a hydrogen-like model (on r2SCAN's band mass) run on ZnBeO2 in P41212, No. 92, Au_i defect (remark: a hydrogen-like estimate) finished: depth of the donor charge transition level from the CBM = 0.08 eV
r2SCAN, against HSE06's band edges run on La6MoO12 in R-3, interstitial H finished: depth of the donor charge transition level from the CBM = 1.06 eV, ionization energy of the deepest defect level, measured from the nearer band edge = 1.06 eV, defect formation energy of the +1 hydrogen interstitial at the valence band edge with respect to gaseous H2 = -2.08 eV
r2SCAN, against HSE06's band edges run on Nd2O3 in P-3m1, No. 164, F_i defect (remark: 4f levels left out) finished: depth of the donor charge transition level from the CBM = 4.02 eV, acceptor level position above E_v = 1.24 eV, ionization energy of the deepest defect level, measured from the nearer band edge = 1.24 eV
r2SCAN+rVV10, against HSE06's band edges run on CsYCdS3 in Cmcm, No. 63, P_S defect finished: depth of the donor charge transition level from the CBM = 2.40 eV, acceptor level position above E_v = 1.59 eV, ionization energy of the deepest defect level, measured from the nearer band edge = 1.59 eV, photon energy at the acceptor emission maximum = 1.52 eV, classical capture barrier = 0.88 eV
r2SCAN, against HSE06's band edges run on MgPtMoO6 in P-421m, No. 113, K_i defect finished: depth of the donor charge transition level from the CBM = 0.45 eV, ionization energy of the deepest defect level, measured from the nearer band edge = 0.45 eV
r2SCAN+rVV10, against HSE06's band edges run on Mo3TeS5 in Cmc21, No. 36, H_i defect finished: depth of the donor charge transition level from the CBM = 0.23 eV, acceptor level position above E_v = 1.05 eV, ionization energy of the deepest defect level, measured from the nearer band edge = 0.23 eV, defect formation energy of interstitial hydrogen in the +1 charge state for E_F at the top of the valence band = 1.12 eV
r2SCAN+rVV10, against HSE06's band edges run on ordered In0.2Ga0.8As in P21, No. 4, H_i defect finished: depth of the donor charge transition level from the CBM = 0.57 eV, acceptor level position above E_v = 0.63 eV, ionization energy of the deepest defect level, measured from the nearer band edge = 0.57 eV, defect formation energy of interstitial hydrogen in the +1 charge state for E_F at the top of the valence band = 1.51 eV
r2SCAN, against HSE06's band edges run on Nd3BeAlSe3S4 in P63mc, No. 186, P_S defect (remark: 4f levels left out) finished: depth of the donor charge transition level from the CBM = 2.34 eV, dopant acceptor level above the VBM = 0.98 eV, ionization energy of the deepest defect level, measured from the nearer band edge = 0.98 eV